First-principles data

Crystal; Space group; System; Method; Remark; Result; observed
TiMoSe2Te2; P3m1; neutral antisite Te on the Ti sublattice (TeTi), 24-atom simulation cell, with respect to the elemental phases; rev-vdW-DF2; -; defect formation energy 3.6 eV; -
anatase titanium dioxide; -; -; DFT (PBEsol); doubtful: it includes the strain energy of another functional's geometry; E_f -3.2 eV per atom; formation enthalpy = -939.7 kJ/mol (anatase, 298 K)
Zr3CN2; P-3m1; neutral interstitial H atom (H_i), supercell of 24 atoms; DFT (PBEsol); -; maximum host-atom displacement Δr_max 0.096 angstrom; -
Zn2Mg3O5; C2/m; (1 0 0) surface plane, film 4.4 angstroms in thickness; SevenNet-0 (machine-learned potential); -; specific surface energy 2.2 J/m^2; -
rock-salt hafnium carbide; -; Hf-site Nb (NbHf), doped with 12.5% niobium; DFT-LDA; -; electronic density of states near the Fermi level (within about 0.4 eV) 0.170 states/eV per atom; -
Hf5ZrN6; P-3m1; neutral Hf vacancy (site 2 of 3), 36-atom cell, from the pure elements; SevenNet-l3i5 (machine-learned potential); -; defect formation energy 2.2 eV; -
ZrGeSi4N8; Pm; -; DFT (PBEsol); doubtful: it includes the strain energy of another functional's geometry; E_f -1.0 eV per atom; -
Au2CuSn3; P-3m1; As substituting for Sn (site 1 of 3), 1 in 18; DFT (PBEsol); -; ΔE_sub 0.6 eV; -